Simulation summary

crystal & space group & functional & result \\
\hline
trigonal RbNaThCl6 & P-31c, No. 163 & r²SCAN+rVV10 & electron density-of-states effective mass 37 m₀; effective density of states in the conduction band at 300 K 5.6e+21 cm^-3; gap to the next-higher conduction band 0.00 eV; effective mass of a hole (m*_h) 21 m₀; valence-band density-of-states effective mass 25 m₀; N_V (300 K) 3.2e+21 cm^-3 \\
Y6Al3S14 & P3 & r²SCAN & net spin moment 0.0 μ_B/atom \\
La4Ag2ZnAl & R-3m & r²SCAN & density of states at the Fermi energy 0.93 per eV per atom \\
cubic ScNi2Zn & Fm-3m, No. 225 & r²SCAN & Fermi-level DOS projected onto Sc 3d orbitals (per eV per Sc atom) 0.61; Fermi-level DOS projected onto Ni 3d orbitals (per eV per Ni atom) 0.64; Fermi-level DOS projected onto Zn 3d orbitals (per eV per Zn atom) 0.011 \\
monoclinic Rb6AuH3Cl2 & C2/m, No. 12 & r²SCAN+SOC & valence-band spin splitting Δ_v 0.00 meV; linear-in-k valence-band spin-splitting parameter 0.00 eV Å; SOC-induced conduction-band spin splitting 0.00 meV; spin-splitting coefficient α for conduction electrons 0.00 eV Å \\
Ba2TcF8 & C2/m & r²SCAN & N_V (300 K) 1.6e+21 cm^-3; valence-band separation E_v1 − E_v2 within the VBM spin channel 0.00 eV; separation of the valence-band edges of the two spin channels 1.63 eV \\
orthorhombic LiNb2O5 & Cmcm, No. 63 & r²SCAN & K/μ 2.66; speed of longitudinal sound waves 6.65 km/s; shear wave velocity 3.33 km/s; Debye sound velocity v_D 3.73 km/s; Debye temperature (Θ_D) 479 K; minimum lattice contribution to the thermal conductivity 1.4 W/(m·K) \\
rhombohedral Sc2HfVO6 & R3, No. 146 & r²SCAN+U shifted to the HSE06 gap & photon energy at which the direct absorption coefficient reaches 1 μm⁻¹ 3.05 eV; calculated onset–gap separation (E_onset − E_gap) 0.12 eV; photon energy at which the direct absorption coefficient reaches 10 μm⁻¹ 3.13 eV; α_dir(589 nm) 0.00 per μm; limiting efficiency of a 0.5-micrometre-thick solar cell based on the direct absorption spectrum 3.8 % \\
tetragonal Mn4Pd15Bi & P4/mmm, No. 123 & r²SCAN & Mn-projected spin moment magnitude from a calculation with spin-orbit coupling 4.18 μB \\
tetragonal ZrTiAg & I4mm, No. 107 & r²SCAN & elastic constant C11 177 GPa; elastic constant C12 61.9 GPa; elastic constant C13 98.5 GPa; elastic constant C33 147 GPa; elastic constant C44 68.3 GPa; elastic constant C66 35.6 GPa \\
CrW2Se2S4 & R3m & r²SCAN+rVV10 & net spin moment 0.0 μ_B/atom \\
monoclinic AsSe2 & P2_1, No. 4 & r²SCAN+rVV10 & formation energy per atom -0.1 eV/atom \\
tetragonal CsKSnI4 & I4mm, No. 107 & r²SCAN+rVV10 & V_zz(Cs) -2.26 ×10²¹ V/m²; EFG asymmetry parameter η at the Cs site 0.00; Cs quadrupolar coupling constant C_Q (absolute value) 0.187 MHz; highest nuclear quadrupole resonance frequency of cesium 0.040 MHz; V_zz(K) -0.80 ×10²¹ V/m²; EFG asymmetry parameter η at the K site 0.00 \\
orthorhombic NaLaP2O7 & Pnma, No. 62 & r²SCAN shifted to the HSE06 gap & photon energy at which the direct absorption coefficient reaches 1 μm⁻¹ 7.22 eV; calculated onset–gap separation (E_onset − E_gap) 0.08 eV; photon energy at which the direct absorption coefficient reaches 10 μm⁻¹ 7.57 eV; α_dir(589 nm) 0.00 per μm; limiting efficiency of a 0.5-micrometre-thick solar cell based on the direct absorption spectrum 0.0 % \\
monoclinic K2AgBiF6 & P2_1/c, No. 14 & r²SCAN & formation energy per atom -2.5 eV/atom \\
rhombohedral Ca2CuZn & R3m, No. 160 & r²SCAN+rVV10 & V_zz(Cu) 3.63 ×10²¹ V/m²; EFG asymmetry parameter η at the Cu site 0.00; Cu quadrupolar coupling constant C_Q (absolute value) 19.3 MHz; highest nuclear quadrupole resonance frequency of copper 9.65 MHz; V_zz(Zn) 5.83 ×10²¹ V/m²; EFG asymmetry parameter η at the Zn site 0.00 \\